{"compound": "Fe1 Mn1 Ni6", "space_group": "P4/mmm, no. 123", "method": "DFT-r2SCAN", "elastic constant C11 [GPa]": 285, "elastic constant C12 [GPa]": 160, "elastic constant C13 [GPa]": 159, "elastic constant C33 [GPa]": 285, "elastic constant C44 [GPa]": 150, "elastic constant C66 [GPa]": 150}
{"compound": "Mo1 V5", "space_group": "Cmmm, no. 65", "method": "DFT-r2SCAN", "elastic constant C11 [GPa]": 227, "elastic constant C12 [GPa]": 162, "elastic constant C13 [GPa]": 118, "elastic constant C22 [GPa]": 240, "elastic constant C23 [GPa]": 109, "elastic constant C33 [GPa]": 276}
{"compound": "C12H10Cl2N4Zn", "space_group": "C2/c, no. 15", "method": "r²SCAN+rVV10", "elastic constant C11 [GPa]": 18.0, "elastic constant C12 [GPa]": 15.5, "elastic constant C13 [GPa]": 12.6, "elastic constant C22 [GPa]": 25.3, "elastic constant C23 [GPa]": 22.3, "elastic constant C33 [GPa]": 44.7}
{"compound": "WNi6Sb", "space_group": "Pmm2", "method": "DFT-r2SCAN", "elastic constant C11 [GPa]": 379, "elastic constant C12 [GPa]": 137, "elastic constant C13 [GPa]": 158, "elastic constant C22 [GPa]": 367, "elastic constant C23 [GPa]": 170, "elastic constant C33 [GPa]": 357}